Within rev-vdW-DF2//r²SCAN+rVV10, the reaction O-H* + HfCl4 → O-HfCl3* + HCl (first ligand exchange) on hydroxylated bixbyite In₂O₃(111) with 3.4 bridging OH/nm² (lateral cell area of 1.78 nm²) (remark: r2SCAN+rVV10 missed its lab check on barriers; the saddle may be that of another motion) is found to have an activation barrier from the adsorbed state of 1.25 eV and a saddle-point energy relative to the separated reactants of -0.86 eV.

Within optB88-vdW//r²SCAN+rVV10, the reaction SiMe3(NMe2) → SiMe3* + NMe2* (SiMe3(NMe2) = (dimethylamino)trimethylsilane) on Ru(0001), with a full layer of H in fcc hollows (1.01 nm² cell) (remark: r2SCAN+rVV10 missed its lab check on barriers) is found to have an E_a from the adsorbed state of 2.31 eV and an E_TS − E(separated reactants) of 1.54 eV.